[r²SCAN+rVV10] MnTbCsS3 (Cmcm) (remark: 4f moments left out): magnetic moment = 0.00 μB per atom
[r2SCAN] Ag2SiSe3 (Imm2): computed band gap = 0.09 eV
[r²SCAN+rVV10] RbInO2 (P3121): bulk modulus = 58 GPa
[r²SCAN+rVV10] Cu3Ag3Cs2Ge8Si6S24 (P2): density = 3.82 g/cm³, energy above competing phases = -8 meV/atom, cohesive energy = 4.07 eV/atom
[vdW-DF3-opt2] Sb2P9 (C2/c): density = 3.29 g/cm³, energy above competing phases = 57 meV/atom
[r2SCAN] WNb7Al7MnO32 (Pm): formation energy = -2.97 eV per atom
[HSE06] Ba12Sr4Ca7Mo8O48B (P1): formation energy = -2.69 eV per atom
[r2SCAN] CuBS2 (Pna21): bulk modulus = 120 GPa
[HSE06] BeTe (P63mc): computed least direct gap = 3.70 eV; vs experiment: BeTe (F-43m): smallest direct gap 4.2 eV
[r2SCAN] BeSiN2 (P212121): electron effective mass = 0.57 electron masses
[r²SCAN+rVV10] In4CsAs3S2 (P-4m2): formation energy = -0.66 eV per atom
[HSE06] Pt4Br7F9 (P2): computed band gap = 2.20 eV
[r2SCAN] ThN2 (C2/m): formation energy = -1.41 eV per atom
[PBEsol] Hf3GaB3Bi2 (P321): shear modulus = 26 GPa, Young's modulus = 68 GPa
[r²SCANh] VTi7MgLu15O40 (P1): magnetic moment = 0.00 μB per atom
[r2SCAN] AlNi4GeSi2 (P1): volume = 11.6 Å³ per atom
[r2SCAN] Ca2TiSnO6 (P21/c): formation energy = -2.96 eV per atom
[r²SCAN+rVV10] PtSiS (Pbca), (001) face: ionization energy = 5.76 eV
[r2SCAN] Th2N2Po (I4/mmm): volume = 22.9 Å³ per atom
[r2SCAN] Pd4CsTeSe (Amm2): formation energy = -0.50 eV per atom
[r2SCAN] Zr2CeN4 (Cmcm): bulk modulus = 205 GPa
[r2SCAN] Cr5S8 (C2/m): density = 3.35 g/cm³, energy above competing phases = 43 meV/atom, cohesive energy = 4.12 eV/atom, states at Fermi level = 0.26 per eV per atom
[r2SCAN] Gd3K3O5NH (Cmc21): volume = 15.7 Å³ per atom
[r2SCAN] Pt2NiHf3 (Cmcm): formation energy = -0.97 eV per atom